Task: estimate the HSE06 ΔSCF on r2SCAN+rVV10 geometries result for a Ga atom (in C4H10Ga; bonded to 2 C, and to 2 O of the surface) of the adsorbed product of the step O-H* + GaEt3 → O-GaEt2* + C2H6 on hydroxylated β-Ga2O3(010), with 5.8 terminal OH and 5.8 bridging OH per nm² (coverage 0.73 per nm²) (remark: its lab check passed, but had no case like this; the product may have lower forms).
Answer: binding energy offset of the gallium 2p3/2 photoemission peak from the substrate's own peak -0.57 eV

Q: What does r2SCAN ΔSCF on r2SCAN+rVV10 geometries give for a surface Ga atom (bonded to 3 N, and to O of the adsorbate; level with the adsorbate-free surface's top heavy atom) beside intact adsorbed HCOOH on clean GaN(10-10) (adsorption density 1.01 nm⁻²) (remark: its lab check passed, but had no case like this; at best metastable, as a reacted form is lower)?
A: The binding energy offset of the gallium 2p3/2 photoemission peak from the substrate's own peak is 0.38 eV, the ΔBE_initial(Ga 2p3/2) vs. substrate peak is 0.03 eV and the Ga 2p3/2 XPS shift due to final-state effects, measured from the substrate's own peak is 0.35 eV.